DFT results

crystal, symmetry, functional, calculated VBM–CBM gap [eV]
CsSb₄O₆I, "P6/mmm, no. 191", HSE06 hybrid DFT, 3.29